Simulation summary

Formula; Space group; Functional; V/N [Å^3/atom]
Hg3Pb2Se5; R3m; LDA; 31.1